Compound & Space group & Case & Method & Remark & Result \\
\hline
FeNiGe2O6 & R-3 & - & PBE & not the ground state & calculated energy band gap 0.0 eV \\
ZrSnTe$_{4}$ & - & atomically thin sheet, biaxially strained in plane by +1.6% & PBEsol & - & electron work function 5.3 eV \\